[r2SCAN+rVV10] hydroxylated α-cristobalite SiO2(101) with 4.9 single silanols per nm², reaction O-SiH(NMe2)2* + N2O → O-Si(NMe2)2(OH)* + N2 (oxidant's insertion; following O-H* + SiH(NMe2)3 → O-SiH(NMe2)2* + HNMe2; the grafted Si is bonded to one O of the surface), in-plane supercell area 1.63 nm²: zero-point correction to the activation barrier (from the adsorbed state) = -0.12 eV, zero-point correction to the transition-state energy (relative to the separated reactants) = -0.10 eV, zero-point correction to the adsorption energy before reaction = 0.02 eV, zero-point correction to the reaction energy (from the separated reactants to the separated products) = 0.01 eV